formula & case & theory & remark & ⁶⁷Zn isotropic hyperfine interaction A$_{iso}$ [MHz] & b(⁶⁷Zn) (hyperfine convention A∥ = a + 2b) [MHz] \\
\hline
wurtzite zinc monoxide & vanadium at the zinc position, charge +2, spin 1/2, about Cs symmetry, nucleus: Zn with 4 O at 1.93 to 2.11 Å, 3.27 Å from the atom with the most spin, mean of 2 alike & HSE06 & the isotropic part lacks core polarization & 3.83 & 0.33 \\